First-principles data

CoCu2 (P-3m1), +3% (0001) biaxial strain / DFT-PBEsol / lattice constant a 2.552 Å / lattice constant c 6.086 Å / density 8.998 g/cm³ / mean distance to the nearest neighbour 2.499 Å / shortest distance from Cu to its first shell of neighbours 2.499 Å / longest distance from Cu to its first shell of neighbours 2.552 Å